Calculated properties

Within HSE06, a (10-10)-oriented surface of La6IrSn2 (space group #189) (t_film = 22.0 Å) is found to have a theoretical VBM–CBM gap of 0.00 eV.